First-principles data

CrSi3 (P-1)
functional: r²SCAN
net spin moment: 0.00 μ_B/atom

CaTi2Te5 (P2_1/m)
functional: r²SCAN
remark: the magnetic order is undecided
maximum on-site magnetic moment: 0.10 Bohr magnetons
saturation magnetization: 0.00 T
magnitude of the spin polarization at the Fermi level: 23 %
energy gain of the FM state over the most stable alternative spin configuration: 1 meV per magnetic atom

YFeRu (Imma)
functional: r²SCAN
B0: 131 GPa

Ga3VO7 (R3m)
functional: r²SCAN
volumetric mass density: 4.73 g/cm3
energy above the convex hull of competing phases: 22 meV atom⁻¹
cohesive energy Ec: 5.21 eV atom⁻¹

GeVO(PO4) (P-1)
functional: r2SCAN+U
net spin moment: 0.00 μ_B/atom

NiFeHfO5 (Pbca)
functional: r2SCAN+U
enthalpy of formation: -2.24 eV atom⁻¹

Er2Al3N5 (R-3m)
functional: r²SCAN
average volume per atom: 10.3 A^3/atom

ScNb2Se (P4/nmm)
functional: r²SCAN
average volume per atom: 20.1 A^3/atom